| formula | symmetry | system | theory | remark | result |
|---|---|---|---|---|---|
| a-HfO2-coated a-SiO2 | - | Hf atom (bonded to 1 H at 1.80 Å and 5 O at 2.05 to 2.31 Å; bonded to the added H; 1.0 Å into the amorphous HfO2 from the interface) at interstitial H (charge -1; 0.5 Å into the amorphous SiO2 from the interface) in a stack | HSE06 ΔSCF | atoms' shifts narrowly missed their lab check; one small model of the interface; includes a wider rearrangement of the stack; the frozen core made Hf's shifts 21% too large in test molecules | change in the same atom's Hf 4f binding energy on introducing the defect -0.46 eV |
| monoclinic hafnium oxide | P21/c | substitutional nitrogen impurity at the oxygen site paired with a substitutional aluminum impurity at the hafnium site (N_{O}–Al_{Hf}), charge +2, on the O site with 3 Hf at 2.04 to 2.14 Å, atom: Hf with 6 O at 2.03 to 2.22 Å and 1 N at 2.43 Å, 2.2 Å from the defect | r²SCAN ΔSCF | such values missed their lab check, which had only other elements; the frozen core may make Hf's shifts 10 to 20% too large | ΔEB(Hf 4f) relative to the perfect crystal 0.44 eV; Hf 4f initial-state CLS vs. defect-free bulk 0.50 eV; final-state contribution to the Hf 4f core-level shift relative to the perfect crystal -0.06 eV |